First-principles data

formula; system; method; remark; result
clean (0001) surface of hexagonal La2O3; Si atom (bonded to 3 C and Cl) of intact adsorbed SiMe3Cl, coverage 0.83 per nm²; r2SCAN+rVV10; at best metastable, as a reacted form is lower; "shortest Si–C bond 1.86 Å; maximum bond distance r_max(Si–C) 1.87 Å; bonded Si–Cl distance 2.11 Å; height above the topmost non-hydrogen atom of the adsorbate-free surface 3.3 Å"
near-interfacial V_O in an amorphous Al2O3/InGaZnO4 bilayer, both layers amorphous; 2.5 Å into the amorphous InGaZnO4 from interface 2; HSE06; "one site in one model; shallow levels aren't counted; the defect moves or rebonds away from this site; a lower state of another sort isn't counted; a lower structure may be missing"; stable defect charge from VBM to CBM of amorphous InGaZnO4 2 e